r2SCAN+rVV10 with HSE06 band edges gives the Cr_Zr defect in CsKZrS3 (space group No. 15) (remark: further charges may be stable) a no. of unpaired e⁻ (charge +2) of 2, a no. of unpaired e⁻ (charge 0) of 2, a no. of unpaired e⁻ (charge -1) of 3 and a no. of unpaired e⁻ (charge -2) of 4.